Calculated properties

With r2SCAN+U, we obtain for Pb2ZnFeO6 in R3 a density of states at the Fermi level with spin-orbit coupling of 0.08 per eV per atom. With DFT (r2SCAN), we obtain for Al₂CS in P4̄m2 a ∂Eg/∂p of -3.7 meV/GPa, a calculated band gap volume deformation potential of 0.46 eV, a calculated aV (lowest direct gap) of -0.72 eV and a hydrostatic bulk modulus of 123 GPa. Calculations on Nb₂WAu in Cmmm with DFT (r2SCAN) yield a shortest Au–Au distance of 2.77 Å, a shortest Nb–Nb distance of 2.77 Å and a shortest W–W distance of 2.77 Å. Calculations on La₃AuIn₃Ge₂ in P6̄2m with DFT (r2SCAN) yield a minimum gold–indium bond distance d_min of 2.93 Å, a minimum indium–germanium bond distance d_min of 2.96 Å and a minimum lanthanum–gold bond distance d_min of 3.13 Å.